Gold on the copper site in CuFeCoGe$_2$ (space group P2/c, monoclinic) (1 out of 6) was studied in SevenNet-l3i5 (machine-learned potential), where its substitution energy equals 0.4 eV. Within HSE06, silicon on the bismuth site in AuBiOS (space group Cmme, orthorhombic) (1 out of 8) is found to have a substitution energy of -0.6 eV. Within MACE-MPA-0 (machine-learned potential), Cl substituting for S (site 3 of 7) in TaW3S7Te (space group P1) (1 in 14) (remark: doubtful: it includes the strain energy of another functional's geometry) is found to have a substitution energy of 0.2 eV. Within LDA, bismuth on the titanium site in NiAs-type titanium monosulfide (1 out of 18) (remark: doubtful: it includes the strain energy of another functional's geometry) is found to have a substitution energy of 6.4 eV. Within r²SCAN, copper on the gold site (site 3 of 3) in Ca$_2$Au$_4$Ga$_3$Sn (space group C222, orthorhombic) (1 out of 12) is found to have a substitution energy of 0.6 eV. Within r²SCAN, ruthenium on the aluminum site in B20 PtAl (space group P2$_1$3, cubic) (1 out of 16) is found to have a substitution energy of 3.7 eV. Within r2SCAN+rVV10, antimony on the tantalum site (site 1 of 2) in SrTa$_4$O$_{11}$ (space group P6$_3$22, hexagonal) (1 out of 8) is found to have a substitution energy of 5.4 eV. Tin on the indium site (site 1 of 3) in In$_5$GaSb$_6$ (space group Pmm2, orthorhombic) (1 out of 20) was studied in r²SCAN (remark: doubtful), where its substitution energy equals 0.7 eV. Germanium on the aluminum site in Sc$_2$VAlO$_6$ (space group R3, rhombohedral) (1 out of 4) was studied in PBEsol, where its substitution energy equals 4.3 eV. Calcium on the lutetium site in M-fergusonite lutetium niobate (1 out of 4) was studied in LDA (remark: doubtful: it includes the strain energy of another functional's geometry), where its substitution energy equals 3.9 eV. Mn substituting for Fe (site 2 of 5) in Fe7CoB4 (space group Amm2) (1 in 21) was studied in BEEF-vdW (remark: doubtful: it includes the strain energy of another functional's geometry), where its substitution energy equals 0.0 eV. Within r2SCAN+SOC, niobium on the tungsten site (next to 6 V and 2 W) in V$_3$W$_5$ (space group Im-3m, cubic) (1 out of 20) is found to have a substitution energy of 0.3 eV. Within HSE06, Ge substituting for Zn in stannite Cu2ZnSiTe4 (space group I-42m) (1 in 4) (remark: doubtful: it includes the strain energy of another functional's geometry) is found to have a substitution energy of 2.0 eV. Within LDA, arsenic on the tellurium site (site 2 of 4) in InGa$_7$Te$_4$S$_4$ (space group P3m1, trigonal) (1 out of 12) (remark: doubtful: it includes the strain energy of another functional's geometry) is found to have a substitution energy of 0.7 eV. Rhodium on the cobalt site in CaCo$_2$In$_9$ (space group P6/mmm, hexagonal) (1 out of 6) was studied in r²SCAN, where its substitution energy equals -1.5 eV. Within r2SCAN+D3(BJ)-ATM, Hg substituting for Zn (site 2 of 3) in Mg3Cd2Zn3Se8 (space group Pm) (1 in 6) is found to have a substitution energy of 1.1 eV.